First-principles data

GaAl4N5 [I-4] | optPBE-vdW | formation energy: -1.38 eV/atom
SrCaS2O8 [P-3m1] | r2SCAN+rVV10 | formation energy: -2.42 eV/atom
MgCd3Zn2Se6 [P3m1] | TM (remark: doubtful: it includes the strain energy of another functional's geometry) | formation energy: -0.65 eV/atom
LuTiGa [P4/nmm] | r2SCAN | formation energy: -0.48 eV/atom